DFT results

PBEsol on r2SCAN geometries predicts that substitutional W on the Ir site in amorphous Ir45Ta55 (mean over sites) (remark: the same calculation in r2SCAN missed its lab check; a learned potential made the glass; only 2 sites gave a value; sites were chosen for an easy hop of the host's atom) has a vacancy-hop activation energy relative to Ir self-diffusion (migration barrier difference minus binding energy) of 0.07 eV.